Formula & Case & Theory & Remark & Segregation energy from a substitutional site in bulk Mo (negative if bound) [eV] \\
\hline
Ru at the Σ13 (431)[-111] symmetric tilt grain boundary in bcc Mo & one Mo atom replaced by solute per 1.01 nm² of GB, 3.5 Å from the boundary plane & DFT-r2SCAN & this method missed its lab check & -0.13 \\